DFT results

Task: estimate the detailed balance with unit sticking on r2SCAN+rVV10//rev-vdW-DF2 result for AlCpCl2 adsorbed on Al/Cu-terminated θ-CuAl2(101) (remark: the same calculation in rev-vdW-DF2 missed its lab check on binding energies).
Answer: log10 of the desorption rate constant in s⁻¹ (200 °C) -1.5, log10 of the desorption rate constant in s⁻¹ (300 °C) 1.7 and log10 of the desorption rate constant in s⁻¹ (400 °C) 3.9

Q: What does r2SCAN on HSE06 geometries give for O on C's site next to Sn on C's site in C (Fd-3m) (charge +1, spin 1/2, about Cs symmetry, nucleus: Sn with 1 O at 1.88 Å and 5 C at 1.88 to 2.58 Å, part of the defect, 2.61 Å from the atom with the most spin)?
A: The net spin on the atom (in its Voronoi cell) is 0.012 electrons.